* CuNi2(PO4)2 in P21/c, (011) surface, ending in Ni over half a plane of O and O: r2SCAN+U outer atoms move out from slab middle (Ni) -0.39 Å
* rhombohedral TeSe2 in #166, (10-110) face, Se termination above Te, from the bulk band edges: r2SCAN+rVV10 ionization energy 5.34 eV
* ZrVAl in Imma, (011) surface, ending in Zr over Al and, on the other side, ending in V2Al over Zr: DFT (r2SCAN) mean surface energy 1.94 J/m², mean tensile surface stress averaged over directions 1.0 N/m
* orthorhombic W3O7(PO4) in #19, (001) face, O termination above WO, O, O and WO: DFT (r2SCAN) work function 6.27 eV
* cubic ScRuPdGa in #216, (111) face, a half-occupied layer of Pd termination above Ga: DFT (r2SCAN) work function 4.77 eV
* scheelite-type ZrGeO4, Ge_{i} center, under the most favorable growth conditions for the defect: r2SCAN with HSE06 band edges (remark: further charges may be stable) formation energy with Fermi level in mid gap 3.72 eV
* tetragonal Y5Ir3 in #130, (001) face, a half-occupied layer of Y termination above 4 Y: DFT (r2SCAN) outer atoms move out from slab middle (Y) 0.11 Å
* trigonal BaAg2MgV2O8 in #147, (10-10) face, AgO (out of AgVO2) termination above VO (out of AgVO2) and O, from the bulk band edges: hybrid DFT (HSE06) ionization energy 7.29 eV
* monoclinic GeSb4S7 in #11, S_{i} center: hybrid DFT (HSE06) transition level above valence band (+2/0) 0.55 eV, transition level below conduction band (+2/0) 1.08 eV, transition level above valence band (0/-2) 1.08 eV, transition level below conduction band (0/-2) 0.55 eV
* wurtzite GaSb in P63mc, Te on Sb's site, in the growth that favours it most: r2SCAN+rVV10 with HSE06 band edges formation energy with Fermi level at valence band top (charge +1) 0.26 eV, formation energy with Fermi level at valence band top (charge 0) 0.99 eV, formation energy with Fermi level at valence band top (charge -1) 2.36 eV
* red lead (Pb3O4), Cl_{O} center, 8h site at (0.09, 0.63, 0): r2SCAN with HSE06 band edges unpaired electrons (charge +1) 0.00, unpaired electrons (charge 0) 1, unpaired electrons (charge -1) 0.00
* Cu2ZrF8 in I222, (001) surface, ending in 2 F over Cu and 2 F, from the bulk band edges: DFT (r2SCAN) electron affinity 5.76 eV